Ba3Fe3TaSi2O14 (P321) was studied in r2SCAN+U (remark: without LO-TO splitting), where its maximum zone-center phonon frequency (no LO-TO splitting) equals 988 cm⁻¹.
Nd4Si3S12 (R3c) was studied in DFT (r2SCAN) (remark: without LO-TO splitting), where its maximum zone-center phonon frequency (no LO-TO splitting) equals 560 cm⁻¹.
Cs2LiCo(CN)6 (Fm-3m) was studied in DFT (r2SCAN) (remark: has imaginary modes; without LO-TO splitting), where its maximum zone-center phonon frequency (no LO-TO splitting) equals 2224 cm⁻¹.
antiperovskite Tb3InN was studied in DFT (r2SCAN) (remark: without LO-TO splitting), where its maximum zone-center phonon frequency (no LO-TO splitting) equals 399 cm⁻¹.